First-principles data

formula, symmetry, method, average volume per atom [Å3/atom]
Tl(BF4)F2, "P21/c, monoclinic", r2SCAN+rVV10, 12.3
ordered Ga0.5Al0.5, "P3m1, trigonal", r2SCAN+rVV10, 16.6
LiGa2Te4, "P-3m1, trigonal", r2SCAN meta-GGA, 30.4
normal spinel MgGa2O4, -, r2SCAN meta-GGA, 10.4
CsPt2Pb, P63/mmc, r2SCAN+rVV10, 30.6
BaNiSi, "Pnma, orthorhombic", r2SCAN meta-GGA, 24.7
IrSbTe, P213, r2SCAN+D4, 22.1
LaBiGeO6, P312, r2SCAN+rVV10, 13.8